DFT results

* (10-14) surface of NiCl2 with one extra NiCl2 unit, reaction Ni* + 2 Cl* → NiCl2(g) at the added Ni atom (originally bonded to 4 Cl), 1.44 nm² supercell: r2SCAN+rVV10 (remark: not checked against measurements) E_des of the etch product 1.47 eV
* (100) surface of HfF4 with one extra HfF4 unit, reaction Hf(hfac)* + 3 F* → HfF3(hfac)(g) at the added Hf atom (originally bonded to 6 F), 1.52 nm² supercell: HSE06-D3(BJ)//r2SCAN+rVV10 (remark: not checked against measurements) E_des of the etch product 2.23 eV
* fluorinated β-Ga2O3(010) with 11.6 F/nm², reaction GaI2* + F* → Ga vacancy + GaFI2(g) at a top Ga atom (originally bonded to 3 F and 2 O), 1.37 nm² supercell: RPBE//r2SCAN+rVV10 (remark: not checked against measurements; a state may be metastable; the surface is metastable, as it has a lower form) E_des of the etch product 0.86 eV
* InF3(01-12) facet, reaction In(CH3)3* → In vacancy + In(CH3)3(g) at a top In atom (originally bonded to 6 F), 1.17 nm² supercell: ωB97M-V//r2SCAN+rVV10 (remark: not checked against measurements; a state may be metastable) E_des of the etch product 1.76 eV
* a-HfO2 surface, F surface density 6.7 nm⁻², reaction Hf(NMe2)* + 3 F* → Hf vacancy + HfF3(NMe2)(g) at a top Hf atom (originally bonded to 5 F and 1 O), 1.19 nm² supercell: r2SCAN+rVV10 (remark: not checked against measurements; one patch of a glass that a learned potential made; the surface is metastable, as it has a lower form) E_des of the etch product 4.64 eV
* (100) surface of β-ZrF4 with one ZrF4 unit added, reaction Zr(py)2* + 4 F* → ZrF4(py)2(g) (py = pyridine) at the added Zr atom (originally bonded to 6 F), 1.54 nm² supercell: RPBE//r2SCAN+rVV10 (remark: not checked against measurements; a state may be metastable; crowded by its periodic images) E_des of the etch product 0.07 eV
* bare bixbyite In2O3(111) surface, reaction InCl3(NH3)* + 3 H* (on O) → In vacancy holding 3 H + InCl3(NH3)(g) at a top In atom (originally bonded to 5 O), 1.78 nm² supercell: HSE06-D3(BJ)//r2SCAN+rVV10 (remark: not checked against measurements; a state may be metastable; the last uptake includes an O atom's return to its site) E_des of the etch product 3.03 eV
* non-crystalline HfOF2, reaction HfBr3* + F* → Hf vacancy + HfFBr3(g) at a top Hf atom (originally bonded to 6 F), 1.39 nm² supercell: RPBE//r2SCAN+rVV10 (remark: not checked against measurements; a state may be metastable; one site of one small amorphous model) E_des of the etch product -0.37 eV
* β-ZrF4(-111), reaction Zr(C2H5)* + 3 F* → Zr vacancy + ZrF3(C2H5)(g) at a top Zr atom (originally bonded to 6 F), 1.80 nm² cell: rev-vdW-DF2//r2SCAN+rVV10 (remark: not checked against measurements) E_des of the etch product 2.05 eV
* a-Al2O3 surface, F surface density 7.2 nm⁻², reaction Al(CO)* + 3 F* → Al vacancy + AlF3(CO)(g) at a top Al atom (originally bonded to 2 O and 2 F), 1.11 nm² supercell: r2SCAN+rVV10 (remark: not checked against measurements; a state may be metastable; one patch of a glass that a learned potential made; the surface is metastable, as it has a lower form) E_des of the etch product 2.88 eV
* fluorinated (111) facet of bixbyite Y2O3 carrying 3.1 F per square nanometre, reaction YCl3* → Y vacancy + YCl3(g) at a top Y atom (originally bonded to 3 O and 3 F), 1.94 nm² supercell: r2SCAN+rVV10 (remark: not checked against measurements; a state may be metastable) E_des of the etch product 8.69 eV
* YF3(010) facet, reaction Y(HCOO)* + 2 F* → Y vacancy + YF2(HCOO)(g) at a top Y atom (originally bonded to 8 F), 1.66 nm² supercell: RPBE//r2SCAN+rVV10 (remark: not checked against measurements) E_des of the etch product 2.87 eV
* fluorinated anatase TiO2(101), with 10.3 F per nm², reaction Ti(hfac)2* + 2 F* → Ti vacancy + TiF2(hfac)2(g) at a top Ti atom (originally bonded to 4 O and 2 F), 1.16 nm² cell: HSE06-D3(BJ)//r2SCAN+rVV10 (remark: not checked against measurements; a state may be metastable; crowded by its periodic images) E_des of the etch product 2.31 eV
* ScF3(100) surface at its five-coordinated site, reaction Sc(CH3)* + 2 F* → Sc vacancy + ScF2(CH3)(g) at a top Sc atom (originally bonded to 5 F), 1.62 nm² supercell: RPBE//r2SCAN+rVV10 (remark: not checked against measurements; a state may be metastable; the vacancy's form may be peculiar to r2SCAN+rVV10) E_des of the etch product 3.81 eV
* LaF3(0001) facet, reaction La(NMe2)3* → La vacancy + La(NMe2)3(g) at a top La atom (originally bonded to 9 F), 1.33 nm² supercell: r2SCAN+rVV10 (remark: not checked against measurements; a state may be metastable) E_des of the etch product 5.14 eV
* five-coordinate site of α-AlF3(01-12), reaction Al(CH3)* + 2 F* → Al vacancy + AlF2(CH3)(g) at a top Al atom (originally bonded to 5 F), 1.92 nm² supercell: ωB97M-V//r2SCAN+rVV10 (remark: not checked against measurements; a state may be metastable) E_des of the etch product 4.36 eV
* bare (10-10) face of hexagonal wurtzite ZnO, reaction ZnCl2(py)2* + 2 H* (on O) → Zn vacancy holding 2 H + ZnCl2(py)2(g) (py = pyridine) at a top Zn atom (originally bonded to 3 O), 1.34 nm² supercell: RPBE//r2SCAN+rVV10 (remark: not checked against measurements; a state may be metastable) E_des of the etch product 0.74 eV
* FeCl2(10-14) facet, reaction FeH* + Cl* → Fe vacancy + FeHCl(g) at a top Fe atom (originally bonded to 5 Cl), 1.50 nm² supercell: HSE06-D3(BJ)//r2SCAN+rVV10 (remark: not checked against measurements; a structure isn't fully relaxed; includes a rearrangement of the surface; the vacancy's form may be peculiar to r2SCAN+rVV10) E_des of the etch product 3.37 eV
* (01-12) surface of GaF3 with one extra GaF3 unit, reaction Ga(CH3)2* + F* → GaF(CH3)2(g) at the added Ga atom (originally bonded to 6 F), 2.01 nm² supercell: HSE06-D3(BJ)//r2SCAN+rVV10 (remark: not checked against measurements; a state may be metastable) E_des of the etch product 2.51 eV
* non-crystalline AlOF, reaction AlCl2* + F* → Al vacancy + AlFCl2(g) at a top Al atom (originally bonded to 4 F and 2 O), surface: rebuilt, cell area: 1.39 nm²: RPBE//r2SCAN+rVV10 (remark: not checked against measurements; a state may be metastable; one site of one small amorphous model) E_des of the etch product 2.42 eV
* MnCl2(10-14) facet, reaction Mn(PMe3)* + 2 Cl* → Mn vacancy + MnCl2(PMe3)(g) at a top Mn atom (originally bonded to 5 Cl), 1.58 nm² supercell: r2SCAN+rVV10 (remark: not checked against measurements) E_des of the etch product 2.91 eV
* CaF2(111) facet, reaction Ca(hfac)* + F* → Ca vacancy + CaF(hfac)(g) at a top Ca atom (originally bonded to 7 F), 1.52 nm² supercell: rev-vdW-DF2//r2SCAN+rVV10 (remark: not checked against measurements) E_des of the etch product 4.88 eV
* ZnF2(110) facet, reaction Zn(HCOO)* + F* → Zn vacancy + ZnF(HCOO)(g) at a top Zn atom (originally bonded to 5 F), 1.65 nm² supercell: r2SCAN+rVV10 (remark: not checked against measurements) E_des of the etch product 4.47 eV
* CuCl2(001) facet, reaction Cu(N2H4)* + 2 Cl* → Cu vacancy + CuCl2(N2H4)(g) at a top Cu atom (originally bonded to 4 Cl), 1.67 nm² supercell: r2SCAN+rVV10 (remark: not checked against measurements; a lower magnetic state may exist; a state may be metastable) E_des of the etch product 2.53 eV